According to r2SCAN, P substituting for Sn (site 5 of 6) in Sn3GeSi2 [P3m1] (1 in 18) has a lattice parameter a of 4.262 Å, a c-axis lattice parameter of 20.89 Å, a ⟨d⟩ from the doped site to its 4 NNs of 2.491 Å and a volume change per atom of -1.155 %.
At the PET-OMat-S (machine-learned potential) level, Y2FeIrGa4 [Amm2, No. 38] (remark: not the ground state) shows a volume per atom of 18.1 Å3/atom.
At the PBEsol level, a (100) slab of ThNiSi [I41md, No. 109] (8.1 Å thick film) shows a surface energy γ of 1.84 J m⁻².
According to HSE06, a neutral Cl vacancy in Cs2PbCl2At2 [I4/mmm, No. 139] (35-atom cell, μ_i = μ_i(pure element)) (remark: doubtful: it includes the strain energy of another functional's geometry) has an energy of formation of 3.34 eV.
At the r2SCAN level, substitutional Ce on the Th site in Rb2CaThSe4 [P2/m, No. 10] (1 of 4 replaced) shows a substitutional energy of 0.65 eV.
At the PBEsol level, the (111) surface of AuCu3-type YSn3 [Pm-3m] (8.0 Å film) shows a WF of 3.94 eV.
At the PBEsol level, Li4ZrTiO6 [C2, No. 5] shows a volume per atom of 9.2 Å3/atom.
According to r2SCAN+D3(BJ), Ca2Mn3ReO16 [Cm, No. 8] has a volume per atom of 14.7 Å3/atom.